Simulation summary

Calculations on orthorhombic Zr5Si2Te2 (space group #64) with r2SCAN yield a mean atoms-in-molecules (AIM) basin volume for Zr of 16.1 Å³, a mean atoms-in-molecules (AIM) basin volume for Si of 22.2 Å³ and a mean atoms-in-molecules (AIM) basin volume for Te of 32.1 Å³.
With r2SCAN+rVV10, we obtain for monoclinic La6BiSe3S2 (space group #12) a mean atoms-in-molecules (AIM) basin volume for La of 23.7 Å³, a mean atoms-in-molecules (AIM) basin volume for Bi of 41.0 Å³, a mean atoms-in-molecules (AIM) basin volume for Se of 33.4 Å³ and a mean atoms-in-molecules (AIM) basin volume for S of 29.6 Å³.
Calculations on triclinic Mg2In2Bi (space group #2) with r2SCAN+rVV10 yield a mean atoms-in-molecules (AIM) basin volume for Mg of 9.3 Å³, a mean atoms-in-molecules (AIM) basin volume for In of 32.1 Å³ and a mean atoms-in-molecules (AIM) basin volume for Bi of 41.7 Å³.
Calculations on BaMg2Zn2Ge2 (space group R-3m) with r2SCAN yield a mean atoms-in-molecules (AIM) basin volume for Ba of 29.6 Å³, a mean atoms-in-molecules (AIM) basin volume for Mg of 6.4 Å³, a mean atoms-in-molecules (AIM) basin volume for Zn of 21.6 Å³ and a mean atoms-in-molecules (AIM) basin volume for Ge of 33.5 Å³.
With r2SCAN, we obtain for Mg4SnN4 (space group P-1) a mean atoms-in-molecules (AIM) basin volume for Mg of 5.4 Å³, a mean atoms-in-molecules (AIM) basin volume for Sn of 14.5 Å³ and a mean atoms-in-molecules (AIM) basin volume for N of 19.3 Å³.
With r2SCAN+rVV10, we obtain for monoclinic C6H14Cl2N2O2Pt (space group #7) a mean atoms-in-molecules (AIM) basin volume for N of 10.3 Å³, a mean atoms-in-molecules (AIM) basin volume for H of 5.7 Å³, a mean atoms-in-molecules (AIM) basin volume for Pt of 21.3 Å³, a mean atoms-in-molecules (AIM) basin volume for C of 9.1 Å³, a mean atoms-in-molecules (AIM) basin volume for O of 15.9 Å³ and a mean atoms-in-molecules (AIM) basin volume for Cl of 29.5 Å³.
With r2SCAN, we obtain for cubic ZrTiCoIr (space group #216) a mean atoms-in-molecules (AIM) basin volume for Zr of 12.6 Å³, a mean atoms-in-molecules (AIM) basin volume for Ti of 10.1 Å³, a mean atoms-in-molecules (AIM) basin volume for Co of 15.5 Å³ and a mean atoms-in-molecules (AIM) basin volume for Ir of 25.2 Å³.
Calculations on rhombohedral Ba8PdPt3 (space group #166) with r2SCAN+rVV10 yield a mean atoms-in-molecules (AIM) basin volume for Ba of 44.9 Å³, a mean atoms-in-molecules (AIM) basin volume for Pd of 43.0 Å³ and a mean atoms-in-molecules (AIM) basin volume for Pt of 43.8 Å³.
Calculations on hexagonal DyTa7O19 (space group #188) with r2SCAN yield a mean atoms-in-molecules (AIM) basin volume for Dy of 14.5 Å³, a mean atoms-in-molecules (AIM) basin volume for Ta of 8.9 Å³ and a mean atoms-in-molecules (AIM) basin volume for O of 13.1 Å³.
Calculations on Pt3Cu6Au (space group P21/m) with r2SCAN yield a mean atoms-in-molecules (AIM) basin volume for Pt of 17.1 Å³, a mean atoms-in-molecules (AIM) basin volume for Cu of 10.7 Å³ and a mean atoms-in-molecules (AIM) basin volume for Au of 17.9 Å³.
Calculations on orthorhombic Na2Ga2GeS6 (space group #43) with r2SCAN yield a mean atoms-in-molecules (AIM) basin volume for Na of 10.7 Å³, a mean atoms-in-molecules (AIM) basin volume for Ga of 12.3 Å³, a mean atoms-in-molecules (AIM) basin volume for Ge of 12.6 Å³ and a mean atoms-in-molecules (AIM) basin volume for S of 33.4 Å³.
With r2SCAN, we obtain for ZrNb2 (space group I4/mmm) a mean atoms-in-molecules (AIM) basin volume for Zr of 17.6 Å³ and a mean atoms-in-molecules (AIM) basin volume for Nb of 20.8 Å³.